DFT results

At the DFT-r2SCAN level, InIrS (P2_1/c) shows a shear modulus G of 62 GPa and a Young's modulus (Y) of 157 GPa.
According to DFT-r2SCAN, Zr2B2P (P-6m2) has a shear modulus G of 147 GPa and a Young's modulus (Y) of 351 GPa.
At the DFT-r2SCAN level, BaIr2Si2 (I4/mmm) shows a shear modulus G of 63 GPa and a Young's modulus (Y) of 150 GPa.
According to DFT-PBE, Pr2BeSiB6 (Amm2) has a shear modulus G of 107.9 GPa and a Young's modulus (Y) of 255 GPa.
At the r2SCAN+rVV10 level, Ti2N2IBr (P2/c) shows a shear modulus G of 31 GPa and a Young's modulus (Y) of 75 GPa.
According to DFT-r2SCAN, AcAl2Si2 (I4/mmm) has a shear modulus G of 27 GPa and a Young's modulus (Y) of 71 GPa.
At the DFT-r2SCAN level, β-SbO2 (C2/c) (treated as non-magnetic) shows a shear modulus G of 74.7 GPa and a Young's modulus (Y) of 181 GPa.
According to DFT-r2SCAN, Y2Cu2In (P4/mbm) has a shear modulus G of 33 GPa and a Young's modulus (Y) of 87 GPa.
At the DFT-r2SCAN level, β-LiGaO2 shows a shear modulus G of 50 GPa and a Young's modulus (Y) of 129 GPa.
At the r2SCAN+rVV10 level, MoO3 (Cmcm) (no spin) shows a shear modulus G of 52.8 GPa and a Young's modulus (Y) of 137 GPa.
According to r2SCAN+rVV10, NaLiBe2N2 (P21) has a shear modulus G of 45 GPa and a Young's modulus (Y) of 114 GPa.
At the DFT-r2SCAN level, antiperovskite Ca3PbO (Pm-3m) shows a shear modulus G of 50 GPa and a Young's modulus (Y) of 117 GPa.
At the r2SCAN+rVV10 level, CaPb2UO6 (P2_1/c) shows a shear modulus G of 36 GPa and a Young's modulus (Y) of 97 GPa.
At the DFT-r2SCAN level, Ba2CeF8 (I4/mmm) shows a shear modulus G of 16 GPa and a Young's modulus (Y) of 43 GPa.
According to r2SCAN+rVV10, ZrSn2O6 (P4_2/mnm) has a shear modulus G of 97 GPa and a Young's modulus (Y) of 252 GPa.
At the r2SCAN+rVV10 level, BaSn(BO3)2 (R-3) shows a shear modulus G of 43.1 GPa and a Young's modulus (Y) of 115 GPa.